| Formula | System | Theory | Remark | Result |
|---|---|---|---|---|
| Zn-doped Σ7 (321)[-111] symmetric tilt grain boundary in fcc Ir | area per solute atom of 0.83 nm² | RPBE | the same calculation in r2SCAN missed its lab check | energy change on moving the solute from a substitutional site in bulk Ir to the most stable segregation site -0.17 eV |
| Co at the coincidence interface of Ir(111) with Ti(0001) | one solute atom per 1.02 nm², matched at 16:13 surface cells, rotated by 13.9°, Ti strained by 2.7% and 2.7% | RPBE | not checked against measurements; an idealized interface, with no sites tried inside the Ti; the interface's composition is only metastable; a lower structure may exist | energy change on moving the solute from a substitutional site in bulk Ir to the most stable segregation site -0.15 eV |
| Pd at the Ir/TiN coincidence phase boundary with (111) planes facing each other and Ti-terminated TiN | substitutional on Ir (1.2 Å from the interface plane, one solute per 1.02 nm²), 16:13 commensurate cells, misorientation 13.9°, TiN strains 0.8% and 0.8% | r2SCAN | not checked against measurements; an idealized interface, with no sites tried inside the TiN | segregation energy from substitutional solution in bulk iridium (negative when the solute is bound) -0.25 eV |